Task: estimate the PBEsol ΔSCF on r2SCAN+rVV10 geometries result for a surface O atom (bonded to H and Si, and to Al of the adsorbate; 0.5 Å below the adsorbate-free surface's top heavy atom) beside the adsorbed product of the step O-H* + O-AlMeCl* → (O)2AlCl* + CH4 (earlier: AlMe2Cl monomer binds at O-H and loses Me as CH4) on am-SiO₂ with a surface OH concentration of 4.1 per nm² (adsorption density 0.69 nm⁻²) (remark: its lab check passed, but had no case like this; one small patch, and a learned potential made the glass; the surface is metastable, as it has a lower form; the product may have lower forms).
Answer: O 1s binding energy (referenced to the vacuum level of the adsorbate-free surface, calibrated to one measured line) 540.28 eV and XPS chemical shift of O 1s from the substrate component 2.12 eV

Q: What does rev-vdW-DF2 on r2SCAN+rVV10 geometries give for one NO molecule in hydrogenated amorphous silicon, with 10% H (modelled as H12Si108) (at one cell's lowest site, centred 2.22 Å from the nearest atom of the undisturbed glass, closest contact N to H 2.40 Å) (remark: not checked against measurements; a learned potential made the glass; the search can miss sites where the gas takes an electron or reacts; for the intact gas, which may also react with the glass)?
A: The insertion energy (from the gas phase, negative when bound) is -0.16 eV.

Q: What does r2SCAN+rVV10 give for vacancy-compensated Al-doped Pca2₁ ZrO₂, Al on 6.25% of cation sites and vacancies on 1.56% of O sites ((111) film, +1% biaxial strain, one Zr₃₀Al₂O₆₃ SQS)?
A: The cell volume normalised by the number of cation sites is 33.90 Å³, the ⟨δ_polar⟩ of the anions from fluorite sites is 0.219 Å and the (σ_xx + σ_yy)/2 with z along the plane normal, tensile positive is 2.4 GPa.

Task: estimate the PBE0-D3(BJ)//ωB97X-D3(BJ) result for the reaction RuH₂(CO)₄(g) + e⁻ → RuH₂(CO)₃⁻(g) + CO⁺(g) + e⁻ (remark: not checked against measurements).
Answer: thermochemical onset at 0 K 13.90 eV